Simulation summary

1. Sn$_4$GaMg$_3$ (Pmmm, No. 47), neutral Sn-on-Ga antisite (Sn$_{Ga}$), periodic cell with 32 atoms: DFT (LDA) near-Fermi-level density of states (DOS, window half-width ≈ 0.4 eV) 0.436 states/eV per atom
2. NiLaSiN (P4/nmm, No. 129), C substituting for N (C$_{N}$), 1 of 8 replaced: SCAN+rVV10 (remark: doubtful: it includes the strain energy of another functional's geometry) substitutional energy 2.87 eV
3. Cu$_3$KSe$_2$ (C2/m, No. 12), neutral vacant Se site (Va$_{Se}$) (6-fold site), 36-atom supercell, referenced to the pure elements: DFT (r2SCAN) energy of formation 2.35 eV
4. InB5P3As3 (Cm), neutral B vacancy (site 2 of 5), 36-atom cell: DFT (r2SCAN) near-Fermi-level density of states (DOS, window half-width ≈ 0.4 eV) 0.089 states/eV per atom
5. SnH2F2 (P21), In substituting for Sn, 1 in 6: rVV10 substitutional energy 1.28 eV
6. CaPdZnGa (R3m), (11-20) surface, 4.3 Å film: hybrid DFT (HSE06) (remark: doubtful: it includes the strain energy of another functional's geometry) surface energy σ 0.90 J/m2
7. MnSe (P6$_3$/mmc, No. 194), (11$\bar{2}$0) surface plane, 7.5 Å slab: DFT (r2SCAN) (remark: not the ground state) near-Fermi-level density of states (DOS, window half-width ≈ 0.4 eV) 0.493 states/eV per atom, spin polarization near the Fermi level 29.78 %, highest spin magnetic moment among all atomic sites 4.194 μB
8. PtSn$_2$S$_6$ (C2/m, No. 12), 2D slab, 1 monolayer: r2SCAN+D3(BJ) mean NN distance 2.463 Å, geometric thickness (center to center of the outermost atoms) 2.981 Å, lattice parameter a 3.617 Å, b-axis length 18.69 Å
9. RuRh4Pt7 (P-3m1): DFT-PBEsol near-Fermi-level density of states (DOS, window half-width ≈ 0.4 eV) 1.491 states/eV per atom
10. AlRh$_5$, film, in (101) orientation,, ~11 Å slab cut parallel to the {331} planes of the cubic parent structure: DFT-PBEsol workfunction 4.66 eV
11. RuCoCu2Al5 (Imm2), (010) surface, 18.5 Å film: DFT (r2SCAN) near-Fermi-level density of states (DOS, window half-width ≈ 0.2 eV) 0.489 states/eV per atom, spin polarization near the Fermi level -10.39 %, highest spin magnetic moment among all atomic sites 1.808 μB
12. HfTa2Cr8Al (P3m1), Zr substituting for Ta (next to 12 Cr, 3 Hf and 1 Ta), 1 in 6: r2SCAN+SOC substitutional energy 0.57 eV